Computed values

Formula  Space group  Method  F$_{vib}$(50 K) [meV per atom]  F$_{vib}$(100 K) [meV per atom]  F$_{vib}$(200 K) [meV per atom]  F$_{vib}$(298 K) [meV per atom]  F$_{vib}$(600 K) [meV per atom]  F$_{vib}$(1000 K) [meV per atom]
Cs2AgI3  Pnma  r2SCAN+rVV10  8  -5  -47  -102  -314  -655
La$_6$Sb$_4$O$_{12}$Se$_3$  Fd$\bar{3}$m  r²SCAN  47  43  27  2  -114  -326
La$_2$O$_2$S  P6$_3$/mmc  r²SCAN  43  41  27  4  -109  -316
C$_6$H$_6$CuN$_2$O$_4$  C2/c  r2SCAN+rVV10  183  182  175  164  109  -4
CrUSe$_3$  Pnma  r²SCAN  24  19  -5  -41  -193  -454
Sr$_2$Zr$_3$O$_8$  C2/m  r²SCAN  61  59  50  32  -59  -236
ScUS$_3$  Cmcm  r²SCAN  37  34  18  -8  -131  -352
SrGa$_2$S$_4$  I422  r²SCAN  38  34  17  -10  -135  -359
Ba$_3$MnTa$_2$O$_9$  P$\bar{3}$m1  r2SCAN+U  54  52  39  17  -87  -283
antifluorite K$_2$Te  -  r2SCAN+rVV10  16  7  -24  -68  -246  -542
Ca$_3$AlP$_3$  Cmce  r²SCAN  40  38  23  -1  -117  -330
Co$_{21}$Ge$_2$B$_6$  Fm$\bar{3}$m  r²SCAN  51  50  39  19  -81  -271
Pt8In2As  P4/mmm  r²SCAN  21  15  -11  -48  -207  -479
SrLu$_2$O$_4$  Cmcm  r²SCAN  53  50  38  18  -84  -276
SrCl$_2$·2H$_2$O  C2/c  r2SCAN+rVV10  160  158  147  130  46  -111
Bi$_2$SbSe$_3$  P$\bar{3}$m1  r2SCAN+rVV10  17  9  -21  -63  -237  -527